First-principles data

PBEsol run on MgGa₅ (No. 155), neutral vacancy on the Ga sublattice (VGa) (next to 10 Ga and 2 Mg), 24-atom cell, Ga-rich finished: ΔEf = 0.45 eV